DFT results

BaGaB4O8(OH)·H2O (C2/c) / r2SCAN shifted to the HSE06 gap / refractive index at 589 nm for light polarized along c: 1.58 / refractive index along the b axis at 589 nm: 1.60 / RI (589 nm, ⊥ bc plane): 1.64
calcium molybdenum nitride CaMoN₂ (P6₃/mmc) / r2SCAN shifted to the HSE06 gap / refractive index at 589 nm (E ⊥ c): 4.63 / refractive index at 589 nm for light polarized along c: 3.06
sodium barium lanthanum sulfide NaBa₂LaS₄ (P2/m) / r2SCAN+rVV10 shifted to the HSE06 gap / real part of the refractive index at 589 nm with the electric field 42° off the a axis: 2.27 / refractive index along the b axis at 589 nm: 2.29 / index of refraction at 589 nm for light polarized 23° from the c-axis: 2.36
SnSO4 (P-1) / r2SCAN+rVV10 shifted to the HSE06 gap / refractive index at 589 nm in a direction 39° from the b axis: 1.86 / index of refraction at 589 nm for light polarized 51° from the c-axis: 1.90 / index of refraction at 589 nm for light polarized 39° from the c-axis: 1.92
Ba₃FeGe₅O₁₄ (C2) / r2SCAN+U shifted to the HSE06 gap / refractive index at 589 nm nearly normal to the bc plane: 1.85 / refractive index along the b axis at 589 nm: 1.85 / index of refraction at 589 nm for light polarized 4° from the c-axis: 1.89
magnesium indium fluoride MgIn₂F₄ (C2/c) / r2SCAN shifted to the HSE06 gap / refractive index along the b axis at 589 nm: 2.15 / index of refraction at 589 nm for light polarized 42° from the c-axis: 2.25 / real part of the refractive index at 589 nm with the electric field 39° off the a axis: 2.84
CsTlPdBr4 (Pmmm) / r2SCAN+rVV10 shifted to the HSE06 gap / refractive index for 589 nm light polarised parallel to the a-axis: 1.84 / refractive index along the b axis at 589 nm: 2.13 / refractive index at 589 nm for light polarized along c: 2.07
Ba4PdBi2Sb2 (C2/m) / r2SCAN shifted to the HSE06 gap+SOC / refractive index at 589 nm nearly normal to the bc plane: 3.19 / refractive index along the b axis at 589 nm: 3.74 / index of refraction at 589 nm for light polarized 5° from the c-axis: 4.02
silver magnesium fluoride Ag₄MgF₆ (P4/mnc) / r2SCAN shifted to the HSE06 gap / refractive index at 589 nm (E ⊥ c): 1.77 / refractive index at 589 nm for light polarized along c: 1.74
CsTc(O₂)₂NCl (P2₁2₁2₁) / r2SCAN shifted to the HSE06 gap / refractive index for 589 nm light polarised parallel to the a-axis: 1.89 / refractive index along the b axis at 589 nm: 1.87 / refractive index at 589 nm for light polarized along c: 1.87
lanthanum diselenide (Pma2) / r2SCAN+rVV10 shifted to the HSE06 gap / refractive index for 589 nm light polarised parallel to the a-axis: 3.86 / refractive index along the b axis at 589 nm: 3.64 / refractive index at 589 nm for light polarized along c: 3.08
rubidium metaphosphate (Cmcm) / r2SCAN shifted to the HSE06 gap / refractive index for 589 nm light polarised parallel to the a-axis: 1.50 / refractive index along the b axis at 589 nm: 1.49 / refractive index at 589 nm for light polarized along c: 1.48